DFT results

With PBEsol, we obtain for Pt substituting for Au in NiAu2 (I4/mmm) (1 in 18) a density of states within about 0.4 eV of the Fermi energy of 1.271 states/eV per atom and a largest local spin magnetic moment μ_spin of 0.096 μ_B.
With HSE06, we obtain for Mg substituting for Ca (MgCa) in SrCa2Pt9 (C2/m) (1 of 6 replaced) a density of states within about 0.4 eV of the Fermi energy of 0.427 states/eV per atom.
Calculations on NbPb2 (Fddd) with SG4 yield a density of states within about 0.4 eV of the Fermi energy of 0.561 states/eV per atom.
Calculations on a neutral Ta vacancy (VTa) (site 1 of 3) in Ti5Ta3C4 (Cm) (24-atom supercell) with mBEEF yield a density of states within about 0.4 eV of the Fermi energy of 0.557 states/eV per atom.
Calculations on Zr substituting for Hf (ZrHf) (11-fold site) in Hf2Ge (P-62m) (1 of 18 replaced) with vdW-DF-cx yield a density of states within about 0.4 eV of the Fermi energy of 0.549 states/eV per atom.
Calculations on PdPt2Al (P4/mmm) with PBEsol yield a density of states within about 0.4 eV of the Fermi energy of 0.670 states/eV per atom, a polycrystalline shear modulus in the Voigt-Reuss-Hill approximation of 88.49 GPa, a Young's modulus E in the Hill approximation of 235.7 GPa, an alloy formation enthalpy from the Pm-3m parent compounds Pt3Al and Pd3Al of -3.545 meV atom⁻¹, a Hill-averaged Poisson ratio of 0.332 and a polycrystalline longitudinal sound velocity of 4.825 km s⁻¹.
With rev-vdW-DF2, we obtain for Cu substituting for Ta (CuTa) (site 1 of 2) in 6R-tantalum disulfide (R3m) (1 of 8 replaced) a density of states within about 0.4 eV of the Fermi energy of 0.515 states/eV per atom.
With SOGGA, we obtain for a neutral N interstitial (N_i) in Ti2ZnO (P2_1/m) (32-atom supercell) a density of states within about 0.4 eV of the Fermi energy of 0.658 states/eV per atom.